orthorhombic CoPt2 (Immm, orthorhombic), spins parallel / vdW-DF2 / near-Fermi-level density of states (DOS, window half-width ≈ 0.4 eV): 1.321 states/eV per atom / spin polarization P close to the Fermi level: -42.26 % / largest atomic spin magnetic moment: 1.959 μB
monoclinic PdCu6Al7 (P2/m, monoclinic) / HSE06 hybrid DFT / near-Fermi-level density of states (DOS, window half-width ≈ 0.4 eV): 0.171 states/eV per atom
hexagonal VCo3 (P6_3/mmc, hexagonal), -1.5% biaxial strain in the (0001) plane / DFT (PBEsol) (remark: doubtful: the average over energy may be far from the value at the Fermi level itself, and can even change the other way) / near-Fermi-level density of states (DOS, window half-width ≈ 0.4 eV): 0.981 states/eV per atom
trigonal Nb2W2S7Se (P3m1, trigonal), +1.8% shear strain between [1-100] and [0001] / GFN1-xTB (tight binding) / near-Fermi-level density of states (DOS, window half-width ≈ 0.4 eV): 0.551 states/eV per atom
CrMoP2 (P-6m2), P-6m2 order with 12% unlike pairs / r2SCAN+rVV10 / near-Fermi-level density of states (DOS, window half-width ≈ 0.4 eV): 0.494 states/eV per atom
orthorhombic Cu2CdGeS4 (Ama2, orthorhombic) / r2SCAN meta-GGA / near-Fermi-level density of states (DOS, window half-width ≈ 0.4 eV): 0.374 states/eV per atom
triclinic C14H8AuP6O2 (P-1, triclinic), at 3 GPa / HSE06+D3(BJ) / near-Fermi-level density of states (DOS, window half-width ≈ 0.4 eV): 0.065 states/eV per atom
rhombohedral UCo3 (R-3m, rhombohedral) / r2SCAN-L / near-Fermi-level density of states (DOS, window half-width ≈ 0.4 eV): 1.571 states/eV per atom
monoclinic ordered Ti3Te0.5S0.5 (Pm, monoclinic) / DFT-LDA / near-Fermi-level density of states (DOS, window half-width ≈ 0.4 eV): 0.923 states/eV per atom
ScMn2Al5 (I4/mmm) / SOGGA11 / near-Fermi-level density of states (DOS, window half-width ≈ 0.4 eV): 0.472 states/eV per atom / largest atomic spin magnetic moment: 2.091 μB
Ta3Nb4Co6 (R-3m), +0.75% biaxial strain in the (0001) plane / r2SCAN meta-GGA / near-Fermi-level density of states (DOS, window half-width ≈ 0.4 eV): 0.973 states/eV per atom / energy relative to the unstrained structure: 1.727 meV per atom / average in-plane normal stress (+ tensile, − compressive): 2.936 GPa
orthorhombic Au2Pd2SnBi (Cmcm, orthorhombic), on the lattice of Au2Cu2SnBi / DFT (PBEsol) / near-Fermi-level density of states (DOS, window half-width ≈ 0.4 eV): 0.448 states/eV per atom